{"compound": "trigonal TcKRbF6", "space_group": "P-31c", "method": "r2SCAN", "magnetization M [μB/atom]": 0.33}
{"compound": "monoclinic Ru2Mn", "space_group": "Cm", "method": "r2SCAN", "magnetization M [μB/atom]": 0.00}